formula & system & functional & remark & energy of mixing from Ga4Te2SeS and Al4Te2SeS as such sheets [meV/atom] \\
\hline
Al$_2$Ga$_2$Te$_2$SeS & atomically thin sheet & HSE06+D3(BJ) & doubtful: it includes the strain energy of another functional's geometry & -12.85 \\